Simulation summary

Within evGW0@r2SCAN, KHBr2 in I4/mcm (+1.5% shear strain between [001] and [100]) is found to have a computed VBM–CBM gap of 7.27 eV.
Within HSE06, UFeS3 in Cmcm (remark: doubtful) is found to have a computed VBM–CBM gap of 0.75 eV.
Within r2SCAN+D3(BJ), Sn2TiTe6 in C2/m is found to have a computed VBM–CBM gap of 0.00 eV.
MgO6Sn2Zn3 in P4mm was studied in HSE06, where its computed VBM–CBM gap equals 0.32 eV.
Ag4GeS6Si in Cm (at p = 4 GPa) was studied in r2SCAN, where its computed VBM–CBM gap equals 1.28 eV.
Within HSE12, Ag3Cu2IrNi in Cm is found to have a computed VBM–CBM gap of 0.00 eV.
Cr2O3 in Immm (ferromagnetic alignment) was studied in HSE06, where its computed VBM–CBM gap equals 2.69 eV. As measured, Cr2O3 (eskolaite, R-3c) has a band gap of 3.5 eV.
Ti4PtS10 in C2/m was studied in GW (G0W0 from r2SCAN), where its computed VBM–CBM gap equals 0.94 eV.
Within LDA, Tl3MnCl5 in I4/mcm is found to have a computed VBM–CBM gap of 1.92 eV.
Within GW (G0W0 from r2SCAN), C10H8BrN3O2 in P21/m (-2% biaxial strain in the (001) plane) is found to have a computed VBM–CBM gap of 4.76 eV.
Within PBEsol, Fe2Co3Ga in P-3m1 is found to have a computed VBM–CBM gap of 0.00 eV.
AuRhVZn in I-4m2 was studied in BEEF-vdW, where its computed VBM–CBM gap equals 0.00 eV.